r2SCAN gives TiWCN (P3) a lattice constant a of 5.133 Å and a lattice constant c of 5.684 Å.
r2SCAN predicts that Al substituting for Ge (next to 2 Ge and 2 Sn) in ordered Sn0.375Ge0.625 (P-4m2, No. 115) (sublattice concentration 1/20) has a lattice constant a of 4.246 Å, a lattice constant c of 12.12 Å, a mean distance from the doped site to its 4 nearest neighbours of 2.584 Å and a change in volume per atom of 0.137 %.